Simulation summary

Formula  System  Method  Remark  Energy of molecular adsorption, with negative values meaning bound [eV]
amorphous SiO2 with a methylated surface, used as a model of SiOCH, having 2.8 Si-CH3 and 1.4 OH per square nanometer  bis(N,N'-diisopropylacetamidinato)cobalt adsorbed, supercell area of 1.45 nm²  r²SCAN+rVV10  not checked against measurements; one patch of a glass that a learned potential made; the slab may have a lower form  -1.10
Ru(0001) (clean surface)  HfCl4 adsorbed on a full inhibitor layer of butyltrihydroxysilane (bound by Si(nBu)(OH)3 → SiC4H11O3* + ½ H2; 5.1 per nm²), less one molecule per cell,, supercell area of 1.57 nm²  rev-vdW-DF2//r²SCAN+rVV10  not checked against measurements; it binds more strongly between the inhibitors; the reference layer relaxed to a lower form  -0.35
W(110) (clean surface)  tris(dimethylamino)silane adsorbed on a full inhibitor layer of butanethiol (bound by BuSH → C4H9S* + ½ H2; 6.1 per nm²), supercell area of 1.48 nm²  rev-vdW-DF2//r²SCAN+rVV10  not checked against measurements  -0.40
unpassivated a-HfO2 slab without adsorbates  tetrakis(dimethylamido)hafnium adsorbed on a full inhibitor layer of aniline (bound by aniline → C6H6N* + H*; 1.7 per nm²), supercell area of 1.19 nm²  HSE06-D3(BJ)//r²SCAN+rVV10  not checked against measurements; one patch of a glass that a learned potential made  -1.88
clean (100) surface of TiN  tricarbonyl(trimethylenemethane)ruthenium adsorbed on a full inhibitor layer of benzoic acid (bound by PhCOOH → C7H5O2* + ½ H2; 5.6 per nm²), less one molecule per cell,, supercell area of 1.78 nm²  r²SCAN+rVV10  not checked against measurements  -0.43
bare Cu(111)  bis(diethylamino)silane adsorbed on a full inhibitor layer of aniline (bound by aniline → C6H6N* + ½ H2; 5.4 per nm²), 1.48 nm² cell  optB88-vdW//r²SCAN+rVV10  not checked against measurements  -0.76